Co3PtNi2, (001) film, about 10 Å thick, with Cu for the outermost Co by hybrid DFT (HSE06) (remark: doubtful: the run may have ended in a false, metastable or unconverged electronic or spin state) => work function φ 4.19 eV